Simulation summary

With r²SCAN+rVV10, we obtain for a parallel bilayer of GaSe-type AlSe on HfSe2 with its upper layer shifted 1/6 of the cell's long diagonal from AbC CaaC stacking (sites lettered from the bottom, anions in capitals, strained to a common lattice, AbC AbbA is at 1/3) (remark: not checked against measurements) an energy relative to AbC AbbA stacking of 44.48 meV per unit cell, an interlayer distance between facing atomic planes of 3.578 Å and an electrostatic potential of the top vacuum region relative to the bottom one of 101.8 mV.
With HSE06-D3(BJ) on r²SCAN+rVV10 geometries, we obtain for a parallel bilayer of GaSe-type AlSe on PtSe2 in AbC CaaC stacking (sites lettered from the bottom, anions in capitals, strained to a common lattice) (remark: not checked against measurements; sensitive to the layer spacing, which this method didn't relax) an energy relative to AbC AbbA stacking of 126.34 meV per unit cell.
Calculations on a bilayer of GaSe-type GaInS2 (S-Ga-In-S from the bottom) on PtSe2 midway between AbC AbbA and AbC BccB stacking (sites lettered from the bottom, anions in capitals, strained to a common lattice) with HSE06-D3(BJ) on r²SCAN+rVV10 geometries (remark: not checked against measurements; sensitive to the layer spacing, which this method didn't relax) yield an energy relative to AbC AbbA stacking of 36.96 meV per unit cell.